| Compound | Symmetry | System | Functional | Remark | Result |
|---|---|---|---|---|---|
| NaSr$_2$Pb$_2$B$_3$N$_6$ | Fmmm | - | WC | doubtful | harmonic average of the effective mass of holes over crystal directions 0.551 m₀ |
| HgPF$_6$Br | P1 | - | PBEsol+D3 | doubtful | harmonic average of the effective mass of holes over crystal directions 5.707 m₀ |
| NaPbIrH$_6$ | F$\bar{4}$3m | - | DFT-LDA | doubtful | harmonic average of the effective mass of holes over crystal directions 2.384 m₀ |
| As$_2$OS$_2$ | P1 | nanosheet, 1 monolayer | r2SCAN+rVV10 | - | harmonic average of the effective mass of holes over crystal directions 1.416 m₀ |
| InGa$_3$AlSb$_5$ | Cm | - | r2SCAN+D3(BJ) | - | harmonic average of the effective mass of holes over crystal directions 0.084 m₀ |
| CdTaNbO6 | Cm | - | DFT-LDA | - | harmonic average of the effective mass of holes over crystal directions 1.070 m₀ |
| Ba2Ca2Sn2AsP3 | Cm | - | r²SCAN | - | harmonic average of the effective mass of holes over crystal directions 0.347 m₀; ΔE$_{mix}$ vs. Cmc21 BaCaSnAs$_2$ and Cmc21 BaCaSnP$_2$ 6.871 meV atom⁻¹ |
| SrPb$_4$Se$_2$S$_3$ | Immm | - | r²SCAN | - | harmonic average of the effective mass of holes over crystal directions 0.203 m₀; ΔE$_{mix}$ vs. Immm SrPb$_4$Se$_5$ and Immm SrPb$_4$S$_5$ 15.28 meV atom⁻¹ |